DFT results

1. ordered Mg1.75Zn0.25Ge (P-43m): HSE06 heat of formation -0.27 eV atom⁻¹
2. RbAuS2 (P4/mbm): r2SCAN heat of formation -0.73 eV atom⁻¹
3. Al3NPSb (P3m1): r2SCAN heat of formation -0.35 eV atom⁻¹
4. ZnS (P6_222): rVV10 heat of formation -0.74 eV atom⁻¹ [expt.: ZnS (zincblende, F-43m): formation enthalpy = -206 kJ/mol (298.15 K)]
5. Al2TeSe4 (I4/m): PET-OMat-S (machine-learned potential) heat of formation -0.62 eV atom⁻¹
6. HfTa5Sn2 (P-4m2): PBEsol heat of formation -0.08 eV atom⁻¹
7. LuTiNO2 (I2_12_12_1): MACE-MPA-0 (machine-learned potential) heat of formation -2.80 eV atom⁻¹
8. In4Al2PSb5 (P3m1): LDA heat of formation -0.10 eV atom⁻¹
9. InHOSe (P2_1/m): MACE-MPA-0+D3(BJ) (machine-learned potential) heat of formation -1.06 eV atom⁻¹
10. ScZrN (P-6m2): rev-vdW-DF2 heat of formation -1.40 eV atom⁻¹
11. Rb2AgRhF6 (Fm-3m): OFR2 heat of formation -2.04 eV atom⁻¹
12. CaPbZr2O6 (Imm2): HSE06 (remark: doubtful: two programs disagree under PBEsol) heat of formation -2.95 eV atom⁻¹
13. Pd5AuIn2 (I4/mmm): WC (remark: doubtful: it includes the strain energy of another functional's geometry) heat of formation -0.43 eV atom⁻¹
14. RbC2N2Br (C2/m): WC heat of formation 0.09 eV atom⁻¹
15. Fr2RbH3 (I4/mmm): SG4 heat of formation -0.06 eV atom⁻¹
16. Ca6GeO8 (Fm-3m): r2SCAN heat of formation -2.96 eV atom⁻¹
17. Sr2AgP (R-3m): PET-OMat-S (machine-learned potential) heat of formation -0.69 eV atom⁻¹
18. W2MoC3 (Cm): PBEsol heat of formation -0.24 eV atom⁻¹
19. Ti2B (R-3m): RPA@r2SCAN (remark: doubtful: it includes the strain energy of another functional's geometry) heat of formation -0.27 eV atom⁻¹
20. Ba4Sn3O10 (I4/mmm): PBEsol heat of formation -2.37 eV atom⁻¹
21. ordered Hf0.5Ti0.5Ni3 (Cmmm): r2SCAN+rVV10 heat of formation -0.40 eV atom⁻¹
22. Pt4SSe7 (P3m1): BEEF-vdW (remark: doubtful: it relaxed to a cell whose proportions differ from the given one's by over 8%) heat of formation -0.34 eV atom⁻¹
23. Na2AsPS4 (P1): LDA heat of formation -0.69 eV atom⁻¹
24. NaKSe (P4/nmm): r2SCAN heat of formation -1.09 eV atom⁻¹
25. LaNi2PO (Cmcm): PBEsol heat of formation -1.55 eV atom⁻¹
26. WNi4Al3 (I4/mmm): PBEsol heat of formation -0.41 eV atom⁻¹
27. ZrTi2S3Se3 (P3m1): rMS-RPBEl (remark: doubtful: it includes the strain energy of another functional's geometry) heat of formation -1.23 eV atom⁻¹
28. YSeF (P4/nmm): r2SCAN heat of formation -2.71 eV atom⁻¹
29. MgHg4S3Te2 (I-4m2): r2SCAN heat of formation -0.36 eV atom⁻¹
30. MnCoNi10 (C2/m): optB88-vdW (remark: doubtful: it includes the strain energy of another functional's geometry) heat of formation -0.03 eV atom⁻¹
31. K2O (Pnma): LDA (remark: doubtful: it includes the strain energy of another functional's geometry) heat of formation -1.25 eV atom⁻¹ [expt.: K2O (Fm-3m): formation enthalpy = -361.5 kJ/mol, or -1.249 eV/atom (298 K)]
32. Mg4CuTl (I422): r2SCAN heat of formation 0.02 eV atom⁻¹